DFT results

compound & symmetry & system & method & energy of substitution [eV] \\
\hline
rubidium tetrachloroplatinate & P4/mmm, tetragonal & substitutional gold on the platinum site, 1 in 4 & PET-OMat-S (machine-learned potential) & 0.61 \\